Calculated properties

Task: estimate the r²SCAN on HSE06 geometries result for Os_Ga in wurtzite GaN (charge +2, spin 1/2, about Cs symmetry, nucleus: N with 1 Os at 1.96 Å and 3 Ga at 2.01 to 2.03 Å, 1.96 Å from the atom with the most spin).
Answer: quadrupole coupling eQVzz/h of ¹⁴N 1.59 MHz and net spin on the atom (in its Voronoi cell) 0.059 electrons

Q: What does transition-state theory on r²SCAN+rVV10 give for a single Ga adatom supported on a MoSe₂ monolayer sheet (remark: this method missed its lab check on barriers; the program warned about an electronic state; may depend on the cell and k-mesh)?
A: The rate per path of hopping in the easiest direction (25 °C) is 1.3e+10 s⁻¹, the rate per path of hopping in the easiest direction (100 °C) is 4.1e+10 s⁻¹ and the rate per path of hopping in the easiest direction (250 °C) is 1.5e+11 s⁻¹.

Q: What does RPBE on rescaled r²SCAN geometries give for a free-standing 1.35 nm diameter [110] nanowire of CoSi [P213] (84 atoms per repeat, as Co42Si42, 300 K, current along the wire) (remark: not checked against measurements)?
A: The ballistic conductance is 1.93 G₀, the ballistic conductance per cross-sectional area is 0.101 ×10¹⁵ S/m², the ratio to the bulk's ballistic conductance per area is 1.34, the ratio to the bulk's conductivity (at the same constant relaxation time) is 0.649 and the share of the ballistic conductance in the majority spin channel is 57 %.

Task: estimate the hybrid DFT (HSE06) result for Al on Ge's site next to Al on Ge's site in rutile GeO2 [P42/mnm] (charge 0, spin 1, about Cs symmetry, nucleus: Ge with 6 O at 1.83 to 1.97 Å, 1.97 Å from the atom with the most spin) (remark: the isotropic part lacks core polarization).
Answer: principal ⁷³Ge hyperfine value (smallest in size) 3.93 MHz, principal ⁷³Ge hyperfine value (middle in size) 4.12 MHz and principal ⁷³Ge hyperfine value (largest in size) 4.48 MHz

Task: estimate the rev-vdW-DF2 result for interstitial C in the subsurface of Al-terminated NiAl(100) (C coverage of 1.5 atoms/nm², most favorable site 2.15 to 4.3 Å beneath the surface) (remark: this method missed its lab check on pure metals).
Answer: energy relative to C on the surface 2.69 eV

Q: What does r²SCAN+rVV10 with PBEsol's Born charges and ε∞ give for perovskite BaTiO₃ with 1 Zn_Ti and 2 Nb_Ti substitutions in 8 formula units (lowest-energy configuration found, relaxed at zero stress, space group Cm, pseudocubic axes a ≤ b ≤ c, single domain, clamped, 0 K) (remark: this method missed its lab check; the cell is polar, so this may be a frozen ferroelectric's response)?
A: The mean static permittivity is 68.6, the static permittivity along a is 117, the static permittivity along b is 44.3 and the static permittivity along c is 44.3.

Q: What does r²SCAN+rVV10//rev-vdW-DF2 give for AlH2(dmap) adsorbed on Ni(111) (dmap: 1-dimethylamino-2-propoxide) (remark: the same calculation in rev-vdW-DF2 missed its lab check on binding energies; some starts fell apart, so it may be short-lived)?
A: The harmonic free energy of adsorption at 10 Pa (200 °C) is -1.39 eV, the harmonic free energy of adsorption at 10 Pa (300 °C) is -1.11 eV and the harmonic free energy of adsorption at 10 Pa (400 °C) is -0.84 eV.

Task: estimate the RPBE//r²SCAN+rVV10 result for the reaction Al(CH3)3(g) + H* → Al(CH3)2* + CH4(g) (exchange with a surface group; the two bonds swap partners) at a surface Si atom on H-covered 3C-SiC(001)-2×1 (1.52 nm² cell) (remark: not checked against measurements).
Answer: adsorption energy before reaction (negative if bound) 0.27 eV, reaction energy (from the separated reactants to the separated products) -0.12 eV, reaction energy (from the separated reactants to the adsorbed products, before desorption) -0.02 eV and desorption energy of the gaseous product -0.10 eV

Q: What does hybrid DFT (HSE06) give for Se_O in m-HfO₂ (charge +3, spin 1/2, on the O site with 3 Hf at a mean 2.08 Å, about C1 symmetry, nucleus: O with 4 Hf at 2.11 to 2.27 Å, 2.89 Å from the atom with the most spin) (remark: this charge is never the stable one)?
A: The isotropic ¹⁷O hyperfine coupling a is -8.09 MHz, the axial ¹⁷O hyperfine coupling b (A∥ = a + 2b) is -3.06 MHz, the quadrupole coupling eQVzz/h of ¹⁷O is -1.01 MHz, the field-gradient asymmetry η is 0.22, the net spin on the atom (in its Voronoi cell) is 0.020 electrons and the net s spin on the atom (in its PAW sphere) is 0.001 electrons.

Task: estimate the DFT (r2SCAN) result for V_Zn in zinc-blende ZnTe (most stable geometry for each charge state) (remark: the spin is unsure; not checked against measurements).
Answer: relaxation volume (charge 0) -0.9 Å³, slope of the formation energy with tensile biaxial strain in the (001) plane (charge 0, minimum over orientations) -30 meV/%, slope of the formation energy with tensile biaxial strain in the (001) plane (charge 0, maximum over orientations) 68 meV/%, slope of the formation energy with tensile strain under uniaxial stress along [110] (charge 0, minimum over orientations) -15 meV/% and slope of the formation energy with tensile strain under uniaxial stress along [110] (charge 0, maximum over orientations) 65 meV/%

Task: estimate the DFT (PBEsol) result for random substitution of tungsten by sulfur in cubic W [No. 229] (defect-to-lattice-site ratio 12.0:100) (remark: not fully relaxed).
Answer: root-mean-square displacement of the atoms from their lattice sites 0.20 Å and largest principal strain against the perfect crystal at equal volume (in any cell, uncertain by up to 2 points) 1.5 %

Task: estimate the non-spin-polarized r²SCAN+rVV10//rev-vdW-DF2 in VASP result for SiCl₂CH₂CHCH₂(a) → CH₂CHCH₂(a) + SiCl₂(a) at the CoSi₂(110) surface (remark: the same calculation in rev-vdW-DF2 missed its lab check; these minima needn't be the lowest).
Answer: forward barrier from the local minimum just before the transition state 0.871 eV and reverse barrier from the local minimum just after the transition state 0.028 eV

Q: What does PBEsol on rescaled r²SCAN geometries give for an unsupported nanowire of diameter 0.57 nm with its axis along [111], made of cubic OsAl intermetallic [No. 221] (10-atom Al₅Os₅ repeat unit) (remark: partly reconstructed from the ideal cut; functionals differ widely on its moments)?
A: The density of states at the Fermi level is 0.877 states/(eV atom).

Task: estimate the r²SCAN on HSE06 geometries result for the (Zr_Si–C_O) defect complex in α-quartz SiO₂ (charge +1, spin 1/2, about C1 symmetry, nucleus: C with 1 O at 1.35 Å, 1 Si at 1.82 Å and 1 Zr at 2.13 Å, part of the defect and with the most spin) (remark: a lower, rearranged state exists).
Answer: net spin on the atom (in its Voronoi cell) 0.631 electrons

Task: estimate the result of a mean-field microkinetic model on rev-vdW-DF2 (worse than guessing on published processes) for thermal ALD of copper on the (111) surface of Cu from [Cu(N,N'-dimethylacetamidinate)]2 and then NH₃ (doses: 10 Pa for 2 s then 100 Pa for 10 s, with 5 s purges, Me-amd: N,N'-dimethylacetamidinate) (remark: this model missed its lab check; the precursor already loosens a ligand as it lands; the model has no sink for the precursor's carbon, so any that stays limits growth; unlimited, CVD-like growth from an endless supply of gas, with solid C favoured).
Answer: net Cu growth per cycle (400 °C) 240000 atoms/nm²

Q: What does PBEsol on r²SCAN geometries give for Si on Hf's site (2.0 Å into the monoclinic HfO2(010) from the electrode's outer plane; nearest its centre are Si at 0.0 Å, O at 1.6 Å and O at 1.7 Å) in a stack of sandwich of m-phase HfO₂(010) between tungsten (110) slabs (oxygen content raised by 5.6 atoms per nm²) (remark: atoms' shifts narrowly missed their lab check; one small model of the interface; includes a wider rearrangement of the stack)?
A: The initial-state Hf 4f binding-energy shift caused by the defect (one atom 3.6 Å from the defect's centre) is -0.02 eV, the initial-state Hf 4f binding-energy shift caused by the defect (one atom 3.7 Å from the defect's centre) is -0.07 eV, the initial-state O 1s binding-energy shift caused by the defect (one atom 3.8 Å from the defect's centre) is -0.05 eV and the initial-state O 1s binding-energy shift caused by the defect (one atom 4.0 Å from the defect's centre) is -0.18 eV.